Simulation summary

reaction Ti(CH3CH(CH3)O)3(NH3)* → Ti(CH3CH(CH3)O)2(NH3)* + CH3CH(CH3)O* on N/Ti-terminated TiN(100) by harmonic transition-state theory on rev-vdW-DF2 (remark: this method missed its lab check on barriers) → log10 of the forward rate constant in s⁻¹ at 200 °C -1.3, log10 of the forward rate constant in s⁻¹ at 300 °C 1.2, log10 of the forward rate constant in s⁻¹ at 400 °C 3.0, log10 of the reverse reaction rate per site in s⁻¹ at unit coverages and 300 °C 7.6
gas-phase reaction WCl2(OH)4 → WCl2(OH)3 + OH by r2SCAN-D4//PBE0-D3(BJ) (remark: not checked against measurements) → bond dissociation enthalpy at 298 K 325.9 kJ/mol
tetragonal (P42/nmc) phase of ZrO2 doped with Y on 12.5% of cation sites, with 3.12% of the O sites vacant for charge compensation, on a (111) polar-phase template at -2% epitaxial strain, in its own energetically favored orientation, one Zr28Y4O62 quasirandom configuration by DFT-PBEsol (remark: not checked against measurements; the tetragonal cell is distorted, and is tetragonal only on average) → average high-frequency dielectric constant ε_∞ 5.39
reaction Ru(C2H5)Cp(CO)2* + O* → Ru(CH3CH)Cp(CO)2* + OH* on Ru(0001) precovered with 7.5 O per nm², supercell area of 1.59 nm² by rev-vdW-DF2 (remark: this method missed its lab check on clean surfaces' barriers; an adsorbed state may be short-lived) → ΔE‡ from the separately adsorbed reactants 1.13 eV
gas-phase reaction MnH(CO)5 → MnH(CO)4 + CO by CCSD(T)//PBE0-D3(BJ) (remark: a large T1 diagnostic) → bond dissociation enthalpy at 298 K 188.3 kJ/mol
AlN (P6_3mc, no. 186), wurtzite, [2-1-10] tension at a fixed hydrostatic pressure of 8 GPa, other stress components relaxed, stress and strain relative to the hydrostatic state by HSE06 on r2SCAN geometries (remark: not checked against measurements) → ideal strength in tension, estimated at the strain where the r2SCAN stress peaks 32.0 GPa
hydrogenated amorphous silicon carbonitride (a-SiCN:H, 21 at.% H, Si46N32C26H28 cell), reaction Si-N + H2O → Si-OH + H-N of one molecule with one Si-N bond, on average for 3 bonds taken as representative by r2SCAN+rVV10 (remark: barely checked against measurements; the glass is a bond-switching model; this glass's gap and easiest reactions may be those of defects; probably about 0.2 eV too low, to judge by coupled cluster on molecules; many such bonds gave no path; at some sites the attacked bond doesn't fully break; at some sites a higher saddle may lie on the way) → E(TS) − E(free molecule) − E(empty glass) 1.59 eV
Mo(110) with adsorbed Co(CO)3(NO) and no other surface species or termination layer, 0.89 intact molecules per nm² by vdW-DF2 → shortest bond from adsorbate Co to surface Mo 2.66 angstrom
amorphous SiO2 with 4.1 Si-CH3 per nm², O atom (in O4Ru; bonded to Ru, and to C of the surface) of reacted RuO4 (turned into CH3O4Ru (with CH3 from the slab, on Si)), coverage 0.69 per nm² by r2SCAN on r2SCAN+rVV10 geometries (remark: one small patch, and a learned potential made the glass; other products may be lower; less sure, as electrons probably drifted into a level that the hole pulls down) → QTAIM charge of O in the presence of the core hole, including the hole's charge -0.58 e, increase in the adsorbate's Bader electron population with the core hole (an overestimate of the charge transfer) 0.30
the reaction Al(CH3CH(CH2)CH3)(Me-amd)* → Al(CH3CH(CH2)CH3)* + Me-amd* on Al/Ir-terminated IrAl(110), Me-amd: N,N'-dimethylacetamidinate by optB88-vdW//rev-vdW-DF2 (remark: this method puts whole depositions too far uphill) → reaction energy at infinite separation of the adsorbed species 0.30 eV
single gas-phase pair of neutral Li and Tc atoms, lowest state found, referenced to the free atoms by scalar-relativistic LDA (remark: not checked against measurements) → potential energy of interaction with the atoms 1.4 Å apart 2.777 eV, potential energy of interaction with the atoms 1.5 Å apart 1.656 eV, potential energy of interaction with the atoms 1.6 Å apart 0.706 eV, potential energy of interaction with the atoms 1.8 Å apart -0.304 eV, potential energy of interaction with the atoms 2 Å apart -1.097 eV, potential energy of interaction with the atoms 2.2 Å apart -1.555 eV
non-crystalline Al2O3 on the (-201) plane of beta-phase Ga2O3, Ga atom (bonded to 4 O at 1.83 to 1.92 Å; 0.4 Å into the β-Ga2O3 from the interface) in a stack by DFT-HSE06 (remark: one small model of the interface; the glass has partly ordered) → ground-state intrinsic atomic orbital (IAO) charge on the gallium atom 1.16 e
amorphous Ga2O3, O atom (bonded to 3 Ga; 2.61 Å from the defect) at an O vacancy holding one H (charge -1; as H on metal; the missing O was bonded to 3 Ga; nearest metals Ga at 1.3 Å, Ga at 1.6 Å, Ga at 2.6 Å, Ga at 3.5 Å and Ga at 3.5 Å) by HSE06 on r2SCAN geometries (remark: such values missed their lab check; a learned potential made the glass; metals trap two of the electrons, and in HSE06 such forms are almost never as stable as charge +1) → NQCC C_Q for ¹⁷O 6.59 MHz
Ir(EtCp)(cod) adsorbed on Ir(111) precovered with 3.7 NH per nm², 1.61 nm² cell, cod: 1,5-cyclooctadiene by rev-vdW-DF2 (remark: this method missed its lab check on clean surfaces; the search may have missed a lower arrangement of the layer) → E_ads (negative if bound) -1.13 eV
HF2⁻-induced splitting of InF2(H2O)-OIn(OH)2(H2O) (In2O3 model cluster) at its In–O bond under aqueous conditions, plus 3 explicit H2O, etchant conc. 1 M, route beginning with attachment of the incoming group to the metal by LC-ωPBE-D3(BJ)/SMD//B3LYP-D4 (remark: this method missed its lab check; the metal has fewer neighbors than in many solids, so may react far more easily than its film; the metal may hold too few waters; ωB97M-V's barriers on metals are below measured ones; forms with a further bridge, which can be much lower, were left out) → effective activation Gibbs energy at 25 °C (maximum rise above the lowest preceding minimum, reactants included) 50.7 kJ/mol, lg(k/s⁻¹) per bond from Eyring theory at 25 °C and c(etchant) = 1 mol/L 3.9
stack of ZrO2 (monoclinic, (010) orientation) between TiN(001) electrodes with its oxygen content raised by 5.5 atoms/nm², Cl on O's site (2.1 Å into the monoclinic ZrO2(010) from the electrode's outer plane; nearest its centre are Cl at 0.0 Å, Ti at 2.4 Å and Zr at 2.5 Å) in a stack by PBEsol on r2SCAN geometries (remark: atoms' shifts narrowly missed their lab check; one small model of the interface) → defect-induced initial-state O 1s binding-energy shift for one atom 2.9 Å from the defect center (lower-valued of 2 site types at that distance) -0.10 eV, initial-state O 1s BE shift due to the defect for the atom with the higher of 2 distinct values 2.9 Å from its center 0.11 eV, initial-state contribution to the defect-induced N 1s binding-energy shift of an atom 2.9 Å from the defect's center -0.02 eV, defect-induced initial-state O 1s binding-energy shift for one atom 3.0 Å from the defect center (lower-valued of 2 site types at that distance) -0.07 eV, initial-state O 1s BE shift due to the defect for the atom with the higher of 2 distinct values 3.0 Å from its center 0.07 eV, initial-state contribution to the defect-induced N 1s binding-energy shift of an atom 3.1 Å from the defect's center 0.08 eV
4H-SiC, P at the C position adjacent to a native C interstitial (P_C–C_i), 4H host, defect of charge -1 at the C site having 4 Si atoms between 1.88 and 1.90 Å away by DFT-r2SCAN → average Bader charge of 2 C atoms 4.1 Å from the defect center -2.75 e, QTAIM charge of a single Si atom 4.3 Å away from the defect centre 2.71 e
unsupported (001) thin film of I41/amd anatase TiO2 with a thickness of 5 metal-atom layers, clean surface by r2SCAN+rVV10 (remark: not checked against measurements) → out-of-plane distance between metal-ion layers 1 and 2, numbered from each free surface and averaged over the two 2.317 angstrom, out-of-plane distance between metal-ion layers 2 and 3, numbered from each free surface and averaged over the two 2.393 angstrom
gaseous B(CH2SiMe3)Cl2, name: dichloro(trimethylsilylmethyl)borane by B2GP-PLYP-D3(BJ)//ωB97X-D3(BJ) → vertical ionization energy 10.40 eV, ionization energy (adiabatic) 9.48 eV
Bi_B defect in a freestanding h-BN monolayer by r2SCAN+rVV10 (remark: depends on the cell's size; not checked against measurements) → E_f (q = 0) vs. solid Bi and α-B 5.40 eV
gas-phase dissociation Co(MeCp)H → CoH + MeCp by ωB97M-V//ωB97X-D3(BJ) (remark: not checked against measurements) → bond dissociation energy D_0 3.11 eV
gas-phase ion-pair formation e⁻ + In(MeCp)Me → In(MeCp)⁺ + CH3⁻ + e⁻ by r2SCAN-D4//ωB97X-D3(BJ) (remark: not checked against measurements; a structure keeps a stray imaginary mode) → 0 K thermochemical threshold energy 7.82 eV
amorphous In-Ga-Zn oxide (In:Ga:Zn = 1:3:2), Ga atom (bonded to 4 O; 3.18 Å from the defect) at interstitial H (charge +1; as a hydroxyl; nearest metals Zn at 2.5 Å, In at 2.7 Å, Zn at 2.8 Å, Ga at 3.0 Å and Zn at 3.0 Å) by LAK on r2SCAN geometries (remark: such values missed their lab check; a learned potential made the glass) → ⁷¹Ga quadrupolar coupling constant C_Q -19.1 MHz
gaseous Co(tmeda), name: (tetramethylethylenediamine)cobalt by r2SCAN-D4//ωB97X-D3(BJ) (remark: the doublet is spin-contaminated, so the true gap may differ much; a ground state's spin is unsure) → electronic energy of the S = 1/2 state relative to the S = 3/2 state 0.27 eV